Calculated properties

According to transition-state theory on r2SCAN+rVV10 (no better than guessing on published processes), the initial uptake of HfCl4 after the inhibitor pyridine (100 Pa; a layer with a one-molecule gap in each cell wherever it stays) on clean Cu(111) surface versus an a-Ta₂O₅ surface with 4.7 OH groups per nm² (precursor at 10 Pa) (remark: this method missed its lab check on sticking probabilities; first steps on ideal surfaces, not a film's selectivity; one patch of a glass that a learned potential made; the limits are for a further step that takes 1 s or no time; the slab has a lower form; this approach missed its lab check on selectivity; uptake on Cu(111) is rough; uptake on Ta2O5 may be too high) has a lower limit of log10 of the uptake rate on Cu(111) over that on Ta2O5 (150 °C) of -7.9, a lower limit of log10 of the uptake rate on Cu(111) over that on Ta2O5 (250 °C) of -9.4, a lower limit of log10 of the uptake rate on Cu(111) over that on Ta2O5 (350 °C) of -7.2, a upper limit of log10 of the uptake rate on Cu(111) over that on Ta2O5 (150 °C) of 0.0, a upper limit of log10 of the uptake rate on Cu(111) over that on Ta2O5 (250 °C) of 0.0 and a upper limit of log10 of the uptake rate on Cu(111) over that on Ta2O5 (350 °C) of 0.0.

At the PBE0-D3(BJ)//ωB97X-D3(BJ) level, Cl-atom loss on electron ionization of gaseous OsOCl (products: OsO⁺ + Cl + 2 e⁻) (remark: not checked against measurements; a ground state's spin is unsure) shows a thermochemical threshold energy at 0 K of 13.35 eV.

At the r2SCAN-D4/SMD//B3LYP-D4 level, the oxidation of the Si-Ge bond in the SiGe cluster model SiH₂(OH)-Ge(SiH₃)₃ by aqueous peracetic acid (3 further explicit waters, etchant at 1 mol/L, multistep oxidation) (remark: this method missed its lab check; in ωB97M-V/SMD it lies below a neighboring minimum, so is no barrier from that side) shows a Gibbs energy of the first transition state relative to the separated reactants (Si-O forms and H transfer, 25 °C) of 57.1 kJ/mol.

According to DFT-HSE06, an O atom (bonded to 1 Zn at 1.99 Å and 2 Hf at 1.99 to 2.14 Å; at the interface) in a stack of non-crystalline HfO₂ layer over a non-crystalline InGa₃Zn₂O₈ underlayer (remark: one small model of the interface) has an intrinsic-atomic-orbital (IAO) charge of O (ground state) of -0.92 e.

According to ωB97X-D3(BJ), gaseous CH2ClBr⁺ (doublet, cation of: bromochloromethane) has a C-H distance (center to ligand) of 1.085 Å, a C-Cl distance of 1.754 Å, a C-Br distance of 1.933 Å, a Br-C-Cl angle of 91 degrees, a Br-C-H angle of 111 degrees and a Cl-C-H angle of 112 degrees.

At the DFT-r2SCAN level, the point defect V_{Si} in rhombohedral calcium disilicide (CaSi₂) in No. 166 (remark: not checked against measurements; a lower path may exist; an unusually large prefactor, for which the harmonic approximation is untested) shows a Vineyard attempt frequency (along c) of 34000 THz.

At the r2SCAN+rVV10 level, the (0001) face of β-Si₃N₄, starting from 6.0 F nm⁻² and 6.0 NH nm⁻², following replacement of 2.0 N nm⁻² at a ratio of 3 F per N (1.50 nm² cell) (remark: a rebuilt layer, which a real surface needn't reach) shows a mean Bader charge (added F bonded to 1 Si) of -0.86 e and a mean F-Si bond length (added F bonded to 1 Si) of 1.576 Å.

At the ωB97M-V/SMD//B3LYP-D4 with 12 explicit outer waters level, the binding of F⁻ to [NiF₃(H₂O)₃]⁻ in water to give [NiF₄(H₂O)₂]²⁻ and H₂O (remark: this method missed its lab check; the method's mean absolute error on like measurements is 1.8 log units; a species may have a lower form) shows a log10 of the binding constant at 25 °C of -2.7 and a standard Gibbs energy of reaction at 25 °C of 15.1 kJ/mol.

According to r2SCAN+rVV10, a hexagonal wurtzite AlN(0001) slab between the Co-terminated (001) surfaces of two CoAl electrodes shorted together (8 cation planes thick, CsCl-type CoAl strained to fit the film, abrupt single-domain model, at the interface that the polarization points away from) (remark: not checked against measurements) has a distance from the film's outermost cations to the electrode's first plane of 2.32 Å, a buckling of the electrode's first plane of 0.22 Å, a Bader charge of the nearer half of the electrode of 3.13 e/nm², a mean Bader charge of the film's outermost N of -2.09 e and a greatest height of the film's N beyond its outermost cations of 0.65 Å.

At the ωB97M-V/C-PCM//B3LYP-D4 level, the aqueous reaction of HOCl with Ge(GeH₃)(OH)₂-GeH₃ (a model cluster for germanium) that oxidizes the Ge–Ge bond (3 further explicit waters, etchant at 1 mol/L, multistep oxidation) (remark: this method missed its lab check) shows a Gibbs energy of the reactant complex relative to the separated reactants (25 °C) of 14.2 kJ/mol, a Gibbs energy of the first transition state relative to the separated reactants (Ge-O forms and 3 H transfers, 25 °C) of 76.2 kJ/mol, a Gibbs energy of the intermediate relative to the separated reactants (adduct, 25 °C) of 22.6 kJ/mol, a Gibbs energy of the second transition state relative to the separated reactants (Ge-O forms, Ge-Ge breaks and O-Cl breaks, 25 °C) of 106.2 kJ/mol and a Gibbs energy of the product complex relative to the separated reactants (25 °C) of -288.7 kJ/mol.

According to DFT-r2SCAN, a Zn atom (neighbours O at 1.93, 1.99 and 2.09 Å; H at 1.68 Å; nearest metal Ga at 3.09 Å; 1.68 Å from the defect) at interstitial H (charge -1; as H on metal; nearest metals Zn at 1.7 Å, Ga at 1.7 Å, Zn at 2.7 Å, Ga at 3.2 Å and Ga at 3.2 Å) in amorphous InGaZnO4 (remark: not checked against measurements; a learned potential made the glass; usually not the lowest form at this charge; without the cell's charged background, about 0.2 eV higher per unit of positive charge; with the core hole its sign may differ) has an initial-state Zn 1s binding-energy shift (relative to its element's mean in the defect-free film) of 0.21 eV and an initial-state Zn 1s binding-energy shift (relative to the same atom without the defect) of 0.07 eV.

At the ωB97M(2)//PBE0-D3(BJ) level, the gas-phase reaction GaH2(NHtBu) → GaH + tBuNH2 (remark: not checked against measurements) shows an activation enthalpy at 298 K (one step) of 252.0 kJ/mol.

According to PBE0-D3(BJ)/SMD//B3LYP-D4, the aqueous cleavage of the Si-O bond of Si(NHSiH3)(OSiH3)(OH)-OSiH3 (a cluster model of silicon oxynitride) by acid hydrolysis with H3O⁺ (3 further explicit waters, etchant at 1 mol/L, associative path) (remark: this method missed its lab check) has a Gibbs energy of the fourth transition state relative to the separated reactants (Si-O breaks, 25 °C) of 62.3 kJ/mol and a Gibbs energy of the product complex relative to the separated reactants (25 °C) of 40.0 kJ/mol.

According to r2SCAN+rVV10, Ta-substituted ZrO₂ in the antipolar orthorhombic Pbca structure with 12.5% dopant and 3.12% compensating vacancies, both on the cation sublattice (stress-free, one quasi-random Zr27Ta4O64 cell) has an effective coordination number of Ta of 6.4, a mean bond length of Ta of 2.039 Å, an effective coordination number of Zr of 6.8, a mean bond length of Zr of 2.145 Å, an effective coordination number of O of 3.3 and a mean bond length of O of 2.126 Å.

At the r2SCAN+rVV10 level, one Li atom on free-standing monolayer 1H-MoS2 with two neighbouring S vacancies in the upper face (where it lands from above) shows a Bader charge of Li of 0.91 e, a Hirshfeld moment of Li of 0.01 μB, a net spin moment of 1 μB, a shortest Li-S distance of 2.55 Å and a shortest Li-Mo distance of 2.93 Å.

According to B2GP-PLYP-D3(BJ)//ωB97X-D3(BJ), the gas-phase dissociative ionization e⁻ + PH2(NEtMe) → PH2⁺ + NEtMe + 2 e⁻ (remark: not checked against measurements) has a thermochemical threshold energy at 0 K of 12.52 eV.

According to HSE06 + Boltzmann transport with a constant relaxation time, α-Ti₂Be₁₇ (r2SCAN structure) (remark: the same calculation in r2SCAN missed its lab check on Hall coefficients for a constant mean free path) has an ordinary weak-field Hall coefficient at 295 K (negative if electron-like) (field along a) of 4.27 ×10⁻¹⁰ m³/C, an ordinary weak-field Hall coefficient at 295 K (negative if electron-like) (field along c) of 1.53 ×10⁻¹⁰ m³/C and an ordinary weak-field Hall coefficient at 295 K (negative if electron-like) (averaged over directions) of 3.36 ×10⁻¹⁰ m³/C.

According to RPBE//r2SCAN+rVV10, the etch reaction Co(s) + 2 HCl(g) + CO(g) → CoCl2(CO)(g) + H2(g) of bulk Co in P63/mmc (remark: only r2SCAN+rVV10 has a lab check's verdict; another spin state is close in energy) has an overall reaction energy per atom removed of 0.09 eV.

At the ωB97M-V//r2SCAN+rVV10 level, the reaction Al(py)2* + 3 F* → Al vacancy + AlF3(py)2(g) (py = pyridine) at a top Al atom (originally bonded to 2 O and 2 F) on amorphous Al₂O₃ with 7.2 F/nm² (1.11 nm² cell) (remark: not checked against measurements; a state may be metastable; crowded by its periodic images; one patch of a glass that a learned potential made; the surface is metastable, as it has a lower form) shows a desorption energy of the etch product of 3.14 eV.

According to r2SCAN ΔSCF on HSE06 geometries, an In atom (bonded to 5 O at 2.04 to 2.30 Å; 2.8 Å from the defect's centre; 2.4 Å into the amorphous InGa3Zn2O8 from the interface) at an O vacancy with added 2 H (charge +2; 0.9 Å into the amorphous InGa3Zn2O8 from the interface) in a stack of non-crystalline Al₂O₃ layer over a non-crystalline InGa₃Zn₂O₈ underlayer (remark: atoms' shifts narrowly missed their lab check; one small model of the interface; includes a wider rearrangement of the stack) has a core-level In 3d binding-energy shift (relative to the same atom without the defect) of 0.38 eV.

According to DFT-r2SCAN, a nearest-neighbor C_{O}–Al_{Hf} pair in monoclinic hafnium zirconate (HfZrO₄) in No. 7 (polar orthorhombic phase, Hf and Zr in alternate (001) planes, charge +3, on the O site with 2 Hf at 2.04 to 2.13 Å and 1 Zr at 2.17 Å, atom: C with 2 O at 1.29 to 1.31 Å and 1 Al at 1.96 Å, part of the defect) has a Bader charge of C (ground state) of 1.04 e.

At the BEEF-vdW on rev-vdW-DF2 geometries level, an ordered monolayer of the phosphonic acid C8H19O3P (R-PO(OH)2 → RPO3H* + ½ H2, R = octyl) on clean gold (111) surface (remark: not checked against measurements; without the herringbone reconstruction; a small difference, which magnifies errors) shows a reaction energy per added molecule (on going from 3.43 to 3.92 per nm², negative if favourable) of -0.1 eV and a reaction energy per added molecule (on going from 3.92 to 4.58 per nm², negative if favourable) of -0.4 eV.

According to HSE06 on r2SCAN geometries, an O atom (bonded to 4 In; 3.67 Å from the defect) at interstitial H (charge +1; as a hydroxyl; nearest metals In at 2.7 Å, In at 2.7 Å, In at 2.9 Å, Ga at 2.9 Å and In at 3.0 Å) in amorphous ternary oxide containing indium and gallium in a mole ratio of 1 to 1 (remark: such values missed their lab check; a learned potential made the glass) has a quadrupole coupling C_Q of ¹⁷O of -1.94 MHz.

According to r2SCAN+rVV10, the reaction OH(surface) + 1/2 Cl2(g) → Cl(surface) + 1/2 O2(g) + 1/2 H2(g) on hydroxylated rutile SnO2(110), with 4.7 terminal OH and 4.7 bridging OH per nm², after replacing 7.0 OH per nm² by Cl (1.29 nm² cell) (remark: not checked against measurements; sensitive to the slab's thickness) has a mean reaction energy (from zero up to this coverage) of 1.40 eV.